Crystal & Method & Schottky barrier height for electrons [eV] & Schottky barrier height for holes [eV] \\
\hline
VGe$_2$/Si(111) interface & r2SCAN with HSE06 band edges & 0.496 & 0.623 \\